DFT results

Calculations on an O vacancy with added N near the interface of amorphous SiO2 on amorphous InGaZnO4 (model 2) (0.5 Å into the amorphous SiO2 from interface 2) with TASK (remark: one site in one model; the same calculation in HSE06 missed its lab check) yield a transition level above valence band of amorphous InGaZnO4 (+2/0) of 0.68 eV.
Calculations on the Cl interstitial (Cl$_{\mathrm{i}}$) in cubic strontium titanate in Pm$\bar{3}$m, #221 (in the growth that favours it most, with chemical potentials relative to the elements of -1.2 eV for Cl) with r²SCAN with HSE06 band edges (remark: a lower state may be missing; not checked against measurements) yield a formation energy with Fermi level at valence band top (charge 0) of 5.64 eV.
With HSE06, we obtain for interstitial Co in monoclinic HfO2 in P21/c (charge +3, spin 1, about Ci symmetry, nucleus: Hf with 7 O at 2.01 to 2.30 Å, 4.72 Å from the atom with the most spin, mean of 2 alike) (remark: hardly checked against measurements for such a metal; the isotropic part lacks core polarization) an isotropic ¹⁷⁷Hf hyperfine coupling a of 0.95 MHz and an axial ¹⁷⁷Hf hyperfine coupling b (A∥ = a + 2b) of 0.34 MHz.
With PBEsol, we obtain for ZrO$_2$ (polar orthorhombic Pca2₁) doped with Mg on 3.12% of the cation sublattice and charge-balanced by vacancies on 1.56% of O sites ((111) film at +3% biaxial strain, one quasi-random Zr31MgO63 cell) (remark: not checked against measurements; the polar phase is strongly distorted) a mean static permittivity (at fixed strain) of 34.5, a static permittivity normal to the film (at fixed strain) of 36.9, a mean optical permittivity of 5.40, a static permittivity along the long axis a (at fixed strain) of 22.7, a static permittivity along b (at fixed strain) of 38.3 and a static permittivity along the polar axis c (at fixed strain) of 42.5.
With a mean-field microkinetic model on r²SCAN+rVV10//rev-vdW-DF2 (worse than guessing on published processes), we obtain for RuSi deposition on (110)-oriented, Ru/Si-terminated CsCl-type RuSi by thermal ALD with Ru$_3$(CO)$_{12}$, SiHCl$_3$ and H$_2$ dosed in that order (doses: 10 Pa for 2 s then 100 Pa for 10 s then 100 Pa for 10 s, with 5 s purges) (remark: this model missed its lab check; growth from the precursor alone may be false; the model has no sink for the precursor's carbon, so any that stays limits growth; unlimited, CVD-like growth from an endless supply of gas, off the film's composition) a net Ru growth per cycle (300 °C) of 17000 atoms/nm² and a net Si growth per cycle (300 °C) of 4.0 atoms/nm².
Calculations on the second transition state in the aqueous cleavage of the Si-O bond of Si(OPO(OH)2)(OSiH3)2-OSiH3 (a cluster model of SiO2) by H3PO4 (3 further explicit waters, etchant at 1 mol/L, associative path; at this point: H transfer) with ωB97M-V/SMD//B3LYP-D4 yield a Si-O Wiberg bond order (bond to the leaving group) of 0.69, an intrinsic atomic orbital charge on the central Si of 1.88 e and an intrinsic atomic orbital charge on the leaving O of -1.00 e.
With r²SCAN on r²SCAN+rVV10 geometries, we obtain for an m-ZrO$_2$ (111) slab in vacuum (P21/c, 5 cation layers) (with 6 H2O taken up on each face per 49 Å² cell) (remark: the same calculation in r2SCAN+rVV10 missed its lab check) a surface energy (mean of both faces, relative to the crystal and free H2O at 0 K) of -0.63 J/m2 and an energy change from the bare film (per H2O taken up, negative if favorable) of -1.014 eV.
With one-shot HSE06 on r²SCAN+rVV10 orbitals and geometries, we obtain for a free-standing rutile (P42/mnm) TiO$_2$(101) slab with 2 cation layers (bare) (remark: this method missed its lab check; the k-mesh can miss a band edge) an ionisation energy (from the bulk band edge, mean of both faces) of 7.23 eV.